Computed values

r2SCAN predicts that LaCoGa in P21/c has a plasma frequency ω_p of 2.05 eV, an rms band velocity at the Fermi level of 2.29 ×10⁵ m/s, a product of resistivity and mean free path of 28.8 ×10⁻¹⁶ Ω m², a minimum plasma frequency of 1.81 eV, a largest intraband plasma frequency of 2.40 eV and a ρλ along the most favorable axis of 21.3 ×10⁻¹⁶ Ω m². r2SCAN gives La₃Pd₇B₂ in #166 a plasma frequency ω_p of 3.25 eV, an rms band velocity at the Fermi level of 3.52 ×10⁵ m/s, a product of resistivity and mean free path of 17.1 ×10⁻¹⁶ Ω m², a minimum plasma frequency of 3.03 eV, a largest intraband plasma frequency of 3.65 eV and a ρλ along the most favorable axis of 14.4 ×10⁻¹⁶ Ω m². r2SCAN gives Ni₂RuGa₃ in #123 a plasma frequency ω_p of 5.36 eV, an rms band velocity at the Fermi level of 6.45 ×10⁵ m/s, a product of resistivity and mean free path of 11.4 ×10⁻¹⁶ Ω m², a minimum plasma frequency of 3.84 eV, a largest intraband plasma frequency of 5.97 eV and a ρλ along the most favorable axis of 8.94 ×10⁻¹⁶ Ω m². r2SCAN gives CaLa₂NiPt₈ in #166 a plasma frequency ω_p of 3.01 eV, an rms band velocity at the Fermi level of 3.46 ×10⁵ m/s, a product of resistivity and mean free path of 20.6 ×10⁻¹⁶ Ω m², a minimum plasma frequency of 1.85 eV, a largest intraband plasma frequency of 3.45 eV and a ρλ along the most favorable axis of 16.2 ×10⁻¹⁶ Ω m². r2SCAN predicts that CaMg3Zn3 in P21/m has a plasma frequency ω_p of 4.69 eV, an rms band velocity at the Fermi level of 6.76 ×10⁵ m/s, a product of resistivity and mean free path of 16.0 ×10⁻¹⁶ Ω m², a minimum plasma frequency of 3.89 eV, a largest intraband plasma frequency of 5.51 eV and a ρλ along the most favorable axis of 12.4 ×10⁻¹⁶ Ω m². r2SCAN predicts that CaLa2Au8 in C2/m has a plasma frequency ω_p of 3.40 eV, an rms band velocity at the Fermi level of 6.18 ×10⁵ m/s, a product of resistivity and mean free path of 28.0 ×10⁻¹⁶ Ω m², a minimum plasma frequency of 2.88 eV, a largest intraband plasma frequency of 4.24 eV and a ρλ along the most favorable axis of 19.1 ×10⁻¹⁶ Ω m². r2SCAN predicts that C15b ZrCu₅ has a plasma frequency ω_p of 4.12 eV, an rms band velocity at the Fermi level of 3.71 ×10⁵ m/s and a product of resistivity and mean free path of 11.2 ×10⁻¹⁶ Ω m². r2SCAN gives Sc₄MgPdZn₂ in #166 a plasma frequency ω_p of 3.79 eV, an rms band velocity at the Fermi level of 4.05 ×10⁵ m/s, a product of resistivity and mean free path of 15.3 ×10⁻¹⁶ Ω m², a minimum plasma frequency of 3.52 eV, a largest intraband plasma frequency of 3.92 eV and a ρλ along the most favorable axis of 14.6 ×10⁻¹⁶ Ω m². r2SCAN gives HfZrCoSi₂ in #12 a plasma frequency ω_p of 1.49 eV, an rms band velocity at the Fermi level of 2.06 ×10⁵ m/s, a product of resistivity and mean free path of 50.4 ×10⁻¹⁶ Ω m², a minimum plasma frequency of 1.29 eV, a largest intraband plasma frequency of 1.78 eV and a ρλ along the most favorable axis of 39.1 ×10⁻¹⁶ Ω m². r2SCAN gives ScHfPdCu in #216 a plasma frequency ω_p of 4.41 eV, an rms band velocity at the Fermi level of 4.36 ×10⁵ m/s and a product of resistivity and mean free path of 11.5 ×10⁻¹⁶ Ω m². r2SCAN predicts that SrAu₆Bi₂ in #71 has a plasma frequency ω_p of 4.18 eV, an rms band velocity at the Fermi level of 6.57 ×10⁵ m/s, a product of resistivity and mean free path of 20.1 ×10⁻¹⁶ Ω m², a minimum plasma frequency of 3.55 eV, a largest intraband plasma frequency of 4.84 eV and a ρλ along the most favorable axis of 16.5 ×10⁻¹⁶ Ω m². r2SCAN gives CuZnGa₄ in #140 a plasma frequency ω_p of 6.85 eV, an rms band velocity at the Fermi level of 11.0 ×10⁵ m/s, a product of resistivity and mean free path of 12.2 ×10⁻¹⁶ Ω m², a minimum plasma frequency of 6.30 eV, a largest intraband plasma frequency of 7.84 eV and a ρλ along the most favorable axis of 10.1 ×10⁻¹⁶ Ω m². r2SCAN+U predicts that Ag₂CuRhO₄ in #10 has a plasma frequency ω_p of 1.81 eV, an rms band velocity at the Fermi level of 2.07 ×10⁵ m/s, a product of resistivity and mean free path of 33.8 ×10⁻¹⁶ Ω m², a minimum plasma frequency of 1.47 eV, a largest intraband plasma frequency of 2.24 eV and a ρλ along the most favorable axis of 21.5 ×10⁻¹⁶ Ω m². r2SCAN predicts that Sc₅Pt₂ in #72 has a plasma frequency ω_p of 1.95 eV, an rms band velocity at the Fermi level of 1.70 ×10⁵ m/s, a product of resistivity and mean free path of 24.7 ×10⁻¹⁶ Ω m², a minimum plasma frequency of 1.65 eV, a largest intraband plasma frequency of 2.34 eV and a ρλ along the most favorable axis of 17.5 ×10⁻¹⁶ Ω m². r2SCAN predicts that Sc₅Ni₂Te in #140 has a plasma frequency ω_p of 1.56 eV, an rms band velocity at the Fermi level of 1.92 ×10⁵ m/s, a product of resistivity and mean free path of 41.0 ×10⁻¹⁶ Ω m², a minimum plasma frequency of 1.37 eV, a largest intraband plasma frequency of 1.65 eV and a ρλ along the most favorable axis of 37.6 ×10⁻¹⁶ Ω m². r2SCAN predicts that ThRhH₆ in #166 has a plasma frequency ω_p of 3.57 eV, an rms band velocity at the Fermi level of 4.13 ×10⁵ m/s, a product of resistivity and mean free path of 16.4 ×10⁻¹⁶ Ω m², a minimum plasma frequency of 3.31 eV, a largest intraband plasma frequency of 3.68 eV and a ρλ along the most favorable axis of 15.3 ×10⁻¹⁶ Ω m². r2SCAN+U gives Li₃Ni₂PtO₆ in #12 a plasma frequency ω_p of 1.48 eV, an rms band velocity at the Fermi level of 1.21 ×10⁵ m/s, a product of resistivity and mean free path of 29.1 ×10⁻¹⁶ Ω m², a minimum plasma frequency of 1.25 eV, a largest intraband plasma frequency of 1.60 eV and a ρλ along the most favorable axis of 24.4 ×10⁻¹⁶ Ω m². r2SCAN predicts that CaPd₂As₂ in #123 has a plasma frequency ω_p of 4.71 eV, an rms band velocity at the Fermi level of 7.50 ×10⁵ m/s, a product of resistivity and mean free path of 17.6 ×10⁻¹⁶ Ω m², a minimum plasma frequency of 4.65 eV, a largest intraband plasma frequency of 4.84 eV and a ρλ along the most favorable axis of 16.1 ×10⁻¹⁶ Ω m². r2SCAN gives MgHfPdPt in #216 a plasma frequency ω_p of 5.93 eV, an rms band velocity at the Fermi level of 6.82 ×10⁵ m/s and a product of resistivity and mean free path of 9.67 ×10⁻¹⁶ Ω m². r2SCAN predicts that ScPtAs in #189 has a plasma frequency ω_p of 1.15 eV, an rms band velocity at the Fermi level of 3.23 ×10⁵ m/s, a product of resistivity and mean free path of 129 ×10⁻¹⁶ Ω m², a minimum plasma frequency of 1.01 eV, a largest intraband plasma frequency of 1.39 eV and a ρλ along the most favorable axis of 87.7 ×10⁻¹⁶ Ω m². r2SCAN gives CoRh₅Ir₆ in #71 a plasma frequency ω_p of 4.77 eV, an rms band velocity at the Fermi level of 3.27 ×10⁵ m/s, a product of resistivity and mean free path of 7.85 ×10⁻¹⁶ Ω m², a minimum plasma frequency of 4.38 eV, a largest intraband plasma frequency of 5.00 eV and a ρλ along the most favorable axis of 7.25 ×10⁻¹⁶ Ω m². r2SCAN gives V₆FeCo in #123 a plasma frequency ω_p of 3.74 eV, an rms band velocity at the Fermi level of 3.57 ×10⁵ m/s, a product of resistivity and mean free path of 15.0 ×10⁻¹⁶ Ω m², a minimum plasma frequency of 3.59 eV, a largest intraband plasma frequency of 4.03 eV and a ρλ along the most favorable axis of 13.5 ×10⁻¹⁶ Ω m². r2SCAN predicts that Ti5Si3B in P63/mcm has a plasma frequency ω_p of 2.97 eV, an rms band velocity at the Fermi level of 2.53 ×10⁵ m/s, a product of resistivity and mean free path of 15.7 ×10⁻¹⁶ Ω m², a minimum plasma frequency of 2.39 eV, a largest intraband plasma frequency of 3.88 eV and a ρλ along the most favorable axis of 10.2 ×10⁻¹⁶ Ω m². r2SCAN predicts that Zr₂Rh₄In₃ in #12 has a plasma frequency ω_p of 3.78 eV, an rms band velocity at the Fermi level of 5.74 ×10⁵ m/s, a product of resistivity and mean free path of 20.3 ×10⁻¹⁶ Ω m², a minimum plasma frequency of 2.70 eV, a largest intraband plasma frequency of 5.32 eV and a ρλ along the most favorable axis of 10.7 ×10⁻¹⁶ Ω m².